Calculated properties

trigonal Sr2Cd6In in P-3m1, element: Sr | PBEsol, harmonic | root-mean-square displacement of Sr along one axis at 298 K by PBEsol: 0.133 Å